{"formula": "CaAg2ZnF8 (calcium silver zinc fluoride)", "sg": "#12", "case": "(010)-oriented surface, 10.3 Å film", "xc": "HSE06", "work function [eV]": 7.7}
{"formula": "Mg-Rh-Pt compound Mg3RhPt2", "sg": "#164", "case": "(10-10)-oriented surface, 7.6 Å film", "xc": "HSE06", "work function [eV]": 3.9}
{"formula": "ZrIr2Zn", "sg": "Fm-3m", "case": "(110) surface, 8.9 Å film", "xc": "HSE06", "work function [eV]": 4.4}
{"formula": "Ti2SiAsTe2", "sg": "#115", "case": "two-dimensional crystal, 1 layer", "xc": "HSE06+D3(BJ)", "remark": "doubtful", "work function [eV]": 4.8}
{"formula": "Ru-Cu-Al compound Ru2CuAl3", "sg": "#65", "case": "(010)-oriented surface, 12.5 Å film", "xc": "LDA", "work function [eV]": 5.0}
{"formula": "Co-Pt-Cu compound CoPt2Cu2", "sg": "#160", "case": "(11-20)-oriented surface, 4.0 Å film", "xc": "r2SCAN", "work function [eV]": 4.6}
{"formula": "ordered Hf0.25Ti0.75Si(110) surface", "sg": "#26", "case": "8.3 Å film", "xc": "r2SCAN+rVV10", "work function [eV]": 3.8}
{"formula": "Mg-Hf-In compound MgHf2In3", "sg": "#65", "case": "(100)-oriented surface, 6.2 Å film", "xc": "PBEsol", "work function [eV]": 4.1}
{"formula": "RaMnSbF(100) surface", "sg": "#129", "case": "4.5 Å film", "xc": "r2SCAN", "remark": "not the ground state", "work function [eV]": 3.2}
{"formula": "Ru-Ir compound Ru3Ir", "sg": "#187", "case": "(11-20)-oriented surface, 5.4 Å film", "xc": "PBEsol", "work function [eV]": 4.7}
{"formula": "BaPtGe3 (barium platinum germanide)", "sg": "#107", "case": "(100)-oriented surface, 9.1 Å film", "xc": "r2SCAN+SOC", "work function [eV]": 3.8}
{"formula": "VTi3C3N(11-20) surface", "sg": "#160", "case": "6.0 Å film", "xc": "MS-B86bl", "work function [eV]": 3.5}
{"formula": "Hf2PSe", "sg": "R3m", "case": "(11-20) surface, 3.6 Å film", "xc": "r2SCAN", "work function [eV]": 4.2}
{"formula": "Ru-Fe-Ir compound RuFeIr4", "sg": "#47", "case": "(110)-oriented surface, 6.5 Å film", "xc": "HSE03", "remark": "doubtful", "work function [eV]": 5.2}
{"formula": "TiZrTaSe6", "sg": "R3", "case": "sheet, 2 layers", "xc": "LDA", "work function [eV]": 5.4}
{"formula": "Pd-Ni-Sn compound PdNiSn", "case": "(010)-oriented slab, about 9 Å thick (on the ordered crystal's own axes), with Ag for the outermost Pd", "xc": "PBEsol", "work function [eV]": 4.5}
{"formula": "Y-Ir-Ga compound YIrGa", "sg": "#62", "case": "(001)-oriented surface, 7.7 Å film", "xc": "PBEsol", "work function [eV]": 3.0}
{"formula": "ScIBr", "sg": "P21/m", "case": "sheet, 1 layer", "xc": "LDA", "work function [eV]": 3.4}
{"formula": "TiV2C (titanium vanadium carbide)", "sg": "#63", "case": "(010)-oriented surface, 8.6 Å film", "xc": "rMS-RPBEl", "work function [eV]": 3.7}
{"formula": "NbWB", "sg": "Cmcm", "case": "(100) surface, 8.1 Å film", "xc": "PBEsol", "work function [eV]": 4.3}
{"formula": "Pt4Pd5Ge4 (platinum palladium germanide)", "sg": "#87", "case": "(101)-oriented surface, 11.1 Å film", "xc": "HISS", "work function [eV]": 5.1}
{"formula": "Ti-Co-Al compound TiCo2Al", "case": "(100)-oriented slab, about 9 Å thick (on the ordered crystal's own axes), with Ga for the outermost Al", "xc": "r2SCAN", "remark": "doubtful: the cells may be in different spin or electronic states, so their differences needn't come from the stated change", "work function [eV]": 4.0}
{"formula": "ZrNb2C2", "sg": "Immm", "case": "(100) surface, 4.8 Å film", "xc": "r2SCAN", "work function [eV]": 3.4}
{"formula": "Ru2PtGa3", "sg": "P4/mmm", "case": "(110) surface, 8.6 Å film", "xc": "v2-sregTM", "work function [eV]": 4.9}
{"formula": "YPdAs (yttrium palladium arsenide)", "sg": "#62", "case": "(100)-oriented surface, 10.4 Å film", "xc": "r2SCAN", "work function [eV]": 2.5}
{"formula": "Zr-Mn-Rh compound Zr4MnRh3", "sg": "#123", "case": "(110)-oriented surface, 9.1 Å film", "xc": "r2SCAN", "work function [eV]": 4.0}
{"formula": "Fe-Au-Zn compound FeAuZn", "sg": "#129", "case": "(110)-oriented surface, 8.3 Å film", "xc": "HSE06", "work function [eV]": 4.7}
{"formula": "Sc-Zr compound ScZr7", "sg": "#71", "case": "(010)-oriented surface, 9.8 Å film", "xc": "N12", "work function [eV]": 3.2}
{"formula": "Sc4AgZn2Al", "sg": "R-3m", "case": "(10-10) surface, 4.1 Å film", "xc": "PBEsol", "work function [eV]": 3.5}
{"formula": "Ru2Si (ruthenium silicide)", "case": "(010)-oriented slab, about 8 Å thick, with Pd for the outermost Ru", "xc": "HSE12", "work function [eV]": 4.6}
{"formula": "Pb5S2SeTe2(010) surface", "sg": "#12", "case": "6.5 Å film", "xc": "PBEsol", "work function [eV]": 4.4}
{"formula": "HfNiGe (hafnium nickel germanide)", "sg": "#62", "case": "(010)-oriented surface, 9.6 Å film", "xc": "r2SCAN", "work function [eV]": 4.4}